Computed values

r²SCAN+rVV10 gives AsTeY (space group No. 62) a root-mean-square displacement of Y along one axis at 0 K of 0.039 angstrom, a root-mean-square displacement of As along one axis at 0 K of 0.041 angstrom and a root-mean-square displacement of Te along one axis at 0 K of 0.036 angstrom.
r2SCAN meta-GGA gives Ba₅Ho₈O₂₁Zn₄ (space group No. 87) a root-mean-square displacement of Ba along one axis at 0 K of 0.036 angstrom, a root-mean-square displacement of Ho along one axis at 0 K of 0.029 angstrom, a root-mean-square displacement of Zn along one axis at 0 K of 0.039 angstrom and a root-mean-square displacement of O along one axis at 0 K of 0.057 angstrom.
r2SCAN meta-GGA gives Sr5Cr2N6 (space group C2/c) a root-mean-square displacement of Sr along one axis at 0 K of 0.043 angstrom, a root-mean-square displacement of Cr along one axis at 0 K of 0.038 angstrom and a root-mean-square displacement of N along one axis at 0 K of 0.061 angstrom.
r2SCAN meta-GGA predicts that Sr2BiScO6 (space group P21/c) has a root-mean-square displacement of Sr along one axis at 0 K of 0.041 angstrom, a root-mean-square displacement of Bi along one axis at 0 K of 0.025 angstrom, a root-mean-square displacement of Sc along one axis at 0 K of 0.039 angstrom and a root-mean-square displacement of O along one axis at 0 K of 0.060 angstrom.
r²SCAN+U gives ilmenite nickel titanium oxide a root-mean-square displacement of Ni along one axis at 0 K of 0.039 angstrom, a root-mean-square displacement of Ti along one axis at 0 K of 0.038 angstrom and a root-mean-square displacement of O along one axis at 0 K of 0.052 angstrom.
r2SCAN meta-GGA gives Zr3Fe (space group C2/m) a root-mean-square displacement of Zr along one axis at 0 K of 0.040 angstrom and a root-mean-square displacement of Fe along one axis at 0 K of 0.047 angstrom.
r²SCAN+rVV10 predicts that orthorhombic caesium calcium iodide has a root-mean-square displacement of Cs along one axis at 0 K of 0.058 angstrom, a root-mean-square displacement of Ca along one axis at 0 K of 0.056 angstrom and a root-mean-square displacement of I along one axis at 0 K of 0.054 angstrom.
r2SCAN meta-GGA gives L21 Co₂FeGa a root-mean-square displacement of Co along one axis at 0 K of 0.037 angstrom, a root-mean-square displacement of Fe along one axis at 0 K of 0.038 angstrom and a root-mean-square displacement of Ga along one axis at 0 K of 0.037 angstrom.
r²SCAN+U gives K2NiF4-type F₄FeK₂ a root-mean-square displacement of K along one axis at 0 K of 0.064 angstrom, a root-mean-square displacement of Fe along one axis at 0 K of 0.043 angstrom and a root-mean-square displacement of F along one axis at 0 K of 0.076 angstrom.
r²SCAN+rVV10 gives BSe₃V (space group No. 148) a root-mean-square displacement of V along one axis at 0 K of 0.046 angstrom, a root-mean-square displacement of B along one axis at 0 K of 0.059 angstrom and a root-mean-square displacement of Se along one axis at 0 K of 0.041 angstrom.
r2SCAN meta-GGA gives Ca₂O₈Sn₃ (space group No. 186) a root-mean-square displacement of Ca along one axis at 0 K of 0.047 angstrom, a root-mean-square displacement of Sn along one axis at 0 K of 0.032 angstrom and a root-mean-square displacement of O along one axis at 0 K of 0.055 angstrom.
r²SCAN+U gives CoMnCrO4 (space group P4122) a root-mean-square displacement of Co along one axis at 0 K of 0.040 angstrom, a root-mean-square displacement of Mn along one axis at 0 K of 0.037 angstrom, a root-mean-square displacement of Cr along one axis at 0 K of 0.036 angstrom and a root-mean-square displacement of O along one axis at 0 K of 0.052 angstrom.
r²SCAN+rVV10 gives K₆MnS₄ (space group No. 186) a root-mean-square displacement of K along one axis at 0 K of 0.065 angstrom, a root-mean-square displacement of Mn along one axis at 0 K of 0.050 angstrom and a root-mean-square displacement of S along one axis at 0 K of 0.060 angstrom.
r²SCAN+rVV10 gives KBiTe2 (space group R-3m) a root-mean-square displacement of K along one axis at 0 K of 0.066 angstrom, a root-mean-square displacement of Bi along one axis at 0 K of 0.039 angstrom and a root-mean-square displacement of Te along one axis at 0 K of 0.042 angstrom.
r²SCAN+U predicts that NbO₆SnTi (space group No. 163) has a root-mean-square displacement of Ti along one axis at 0 K of 0.040 angstrom, a root-mean-square displacement of Sn along one axis at 0 K of 0.032 angstrom, a root-mean-square displacement of Nb along one axis at 0 K of 0.033 angstrom and a root-mean-square displacement of O along one axis at 0 K of 0.054 angstrom.
r2SCAN meta-GGA predicts that N₈NbTi₇ (space group No. 225) has a root-mean-square displacement of Ti along one axis at 0 K of 0.040 angstrom, a root-mean-square displacement of Nb along one axis at 0 K of 0.033 angstrom and a root-mean-square displacement of N along one axis at 0 K of 0.049 angstrom.
r2SCAN meta-GGA predicts that P₂S₆Zn (space group No. 15) has a root-mean-square displacement of Zn along one axis at 0 K of 0.053 angstrom, a root-mean-square displacement of P along one axis at 0 K of 0.048 angstrom and a root-mean-square displacement of S along one axis at 0 K of 0.058 angstrom.
r2SCAN meta-GGA gives LiBiPd2O4 (space group P4/nmm) a root-mean-square displacement of Li along one axis at 0 K of 0.078 angstrom, a root-mean-square displacement of Bi along one axis at 0 K of 0.031 angstrom, a root-mean-square displacement of Pd along one axis at 0 K of 0.034 angstrom and a root-mean-square displacement of O along one axis at 0 K of 0.053 angstrom.
r2SCAN meta-GGA gives lutetium orthoniobate (space group No. 13) a root-mean-square displacement of Lu along one axis at 0 K of 0.029 angstrom, a root-mean-square displacement of Nb along one axis at 0 K of 0.031 angstrom and a root-mean-square displacement of O along one axis at 0 K of 0.054 angstrom.
r2SCAN meta-GGA gives MnNb₃S₆ (space group No. 182) a root-mean-square displacement of Mn along one axis at 0 K of 0.048 angstrom, a root-mean-square displacement of Nb along one axis at 0 K of 0.034 angstrom and a root-mean-square displacement of S along one axis at 0 K of 0.046 angstrom.
r2SCAN meta-GGA predicts that inverse spinel magnesium orthostannate (space group No. 74) has a root-mean-square displacement of Mg along one axis at 0 K of 0.049 angstrom, a root-mean-square displacement of Sn along one axis at 0 K of 0.030 angstrom and a root-mean-square displacement of O along one axis at 0 K of 0.052 angstrom.
r²SCAN+rVV10 predicts that ytterbium oxide chloride (space group No. 166) has a root-mean-square displacement of Yb along one axis at 0 K of 0.030 angstrom, a root-mean-square displacement of O along one axis at 0 K of 0.052 angstrom and a root-mean-square displacement of Cl along one axis at 0 K of 0.052 angstrom.
r2SCAN meta-GGA predicts that F₂Sr₂Te (space group No. 139) has a root-mean-square displacement of Sr along one axis at 0 K of 0.043 angstrom, a root-mean-square displacement of Te along one axis at 0 K of 0.041 angstrom and a root-mean-square displacement of F along one axis at 0 K of 0.063 angstrom.
r2SCAN meta-GGA gives ordered ZnSn₀.₅Si₀.₅P₂ (space group No. 82) a root-mean-square displacement of Zn along one axis at 0 K of 0.046 angstrom, a root-mean-square displacement of Sn along one axis at 0 K of 0.037 angstrom, a root-mean-square displacement of Si along one axis at 0 K of 0.048 angstrom and a root-mean-square displacement of P along one axis at 0 K of 0.047 angstrom.
r²SCAN+U gives FeLa₂O₇Sb (space group No. 74) a root-mean-square displacement of La along one axis at 0 K of 0.035 angstrom, a root-mean-square displacement of Fe along one axis at 0 K of 0.040 angstrom, a root-mean-square displacement of Sb along one axis at 0 K of 0.028 angstrom and a root-mean-square displacement of O along one axis at 0 K of 0.056 angstrom.
r²SCAN+rVV10 gives K₃S₃SbSe (space group No. 161) a root-mean-square displacement of K along one axis at 0 K of 0.071 angstrom, a root-mean-square displacement of Sb along one axis at 0 K of 0.041 angstrom, a root-mean-square displacement of Se along one axis at 0 K of 0.053 angstrom and a root-mean-square displacement of S along one axis at 0 K of 0.061 angstrom.
r2SCAN meta-GGA predicts that zirconium disilicide (space group No. 62) has a root-mean-square displacement of Zr along one axis at 0 K of 0.033 angstrom and a root-mean-square displacement of Si along one axis at 0 K of 0.048 angstrom.
r2SCAN meta-GGA predicts that Ba₄Nb₂O₁₂W (space group No. 160) has a root-mean-square displacement of Ba along one axis at 0 K of 0.036 angstrom, a root-mean-square displacement of Nb along one axis at 0 K of 0.032 angstrom, a root-mean-square displacement of W along one axis at 0 K of 0.028 angstrom and a root-mean-square displacement of O along one axis at 0 K of 0.060 angstrom.
r2SCAN meta-GGA predicts that orthorhombic Al₆Mn has a root-mean-square displacement of Mn along one axis at 0 K of 0.038 angstrom and a root-mean-square displacement of Al along one axis at 0 K of 0.055 angstrom.
r2SCAN meta-GGA predicts that AsIrO₆Zn (space group No. 163) has a root-mean-square displacement of Zn along one axis at 0 K of 0.044 angstrom, a root-mean-square displacement of Ir along one axis at 0 K of 0.026 angstrom, a root-mean-square displacement of As along one axis at 0 K of 0.034 angstrom and a root-mean-square displacement of O along one axis at 0 K of 0.052 angstrom.
r2SCAN meta-GGA gives calcium pyrovanadate (space group No. 2) a root-mean-square displacement of Ca along one axis at 0 K of 0.051 angstrom, a root-mean-square displacement of V along one axis at 0 K of 0.039 angstrom and a root-mean-square displacement of O along one axis at 0 K of 0.062 angstrom.
r2SCAN meta-GGA gives KLa₂O₆Ta (space group No. 12) a root-mean-square displacement of K along one axis at 0 K of 0.057 angstrom, a root-mean-square displacement of La along one axis at 0 K of 0.032 angstrom, a root-mean-square displacement of Ta along one axis at 0 K of 0.028 angstrom and a root-mean-square displacement of O along one axis at 0 K of 0.059 angstrom.